Simulation summary

TiTaW2 (P4mm) by GGA-PBEsol -> θ_D^el 293.4 K
trigonal AuAg2In (P-3m1) by GGA-PBEsol -> θ_D^el 165.0 K
trigonal InAlN2 (P3m1) by GGA-PBEsol -> θ_D^el 528.6 K
orthorhombic ZrTa3C4 (Pmmm) by GGA-PBEsol -> θ_D^el 618.4 K
cubic Li4H3Cl (Pm-3m) by GGA-PBEsol -> θ_D^el 730.7 K
cubic Ca4SO3 (Pm-3m) by PET-MAD-S 1.6 (machine-learned potential) -> θ_D^el 604.3 K
Ta (Im-3m) by r²SCAN -> θ_D^el 256.9 K; vs experiment: Debye temperature 240 K (low-temperature value)
ZrVC2 (P4/mmm) by GGA-PBEsol -> θ_D^el 794.0 K